Computed values

harmonic transition-state theory on RPBE//rev-vdW-DF2 gives formation of cyclo[C(CH₂CH₃)CH₂CH₂CH₂CH₂CH₂]* and H* from cyclo[CH(CH₂CH₃)CH₂CH₂CH₂CH₂CH₂]* on the Mo(321) facet a lg(k_rev/s⁻¹) at 300 °C, site-normalised, unit coverages of 2.1 and a log10 of the reactive sticking probability at 300 °C of -14.7.